Computed values

- a-SiO2 with 4.1 Si-CH3 groups/nm², etch step (*O)2Si(CH3)2 + HF(g) + H2O(g) → (*O)SiF(CH3)2 + *OH + H2O(g) (HF breaking the Si-O back bond, with H2O as the proton's relay), at the Si atom initially bonded to two O (1.64, 1.65 Å) and two C (1.84, 1.85 Å), 1.65 Å bond cleaved, 1.45 nm² surface cell: HSE06-D3(BJ)//r2SCAN+rVV10 with a CCSD(T) cluster correction (remark: r2SCAN+rVV10 missed its lab check on barriers; may include the release of crowding strain; one patch of a glass that a learned potential made; one site of one small amorphous model) ΔETS vs. isolated reactants 0.55 eV, activation energy of the reverse reaction starting from the adsorbed products 1.31 eV
- gaseous W(NtBu)(NMe2), name: (tert-butylimido)(dimethylamido)tungsten: B2GP-PLYP-D3(BJ)//ωB97X-D3(BJ) (remark: not checked against measurements; a ground state's spin is unsure) IP_vert 7.18 eV, AIE 5.84 eV, electron affinity at the fixed neutral geometry 0.99 eV, AEA 1.10 eV, anion vertical electron detachment energy (VEDE) 1.16 eV
- gas-phase dissociation Mg(OEt)2 → Mg(OEt) + OEt: B2GP-PLYP-D3(BJ)//ωB97X-D3(BJ) (remark: not checked against measurements; a structure keeps a stray imaginary mode) energy required to break the bond at T = 0 K 4.01 eV
- the gas-phase dissociation Si(NMe2)2(OEt) → Si(NMe2)2 + OEt: ωB97M-V//ωB97X-D3(BJ) (remark: not checked against measurements; a structure keeps a stray imaginary mode) energy required to break the bond at T = 0 K 2.72 eV